We ran r2SCANh on monoclinic Ga4NaCs3Te6 (C2/m) and found that its calculated minimum direct band gap is 1.78 eV and its ρ_calc is 4.77 g/cm^3.